DFT results

Calculations on Zn3V in Pm-3m with rev-vdW-DF2 yield a shortest V-Zn distance of 2.689 Å and a shortest Zn-Zn distance of 2.689 Å.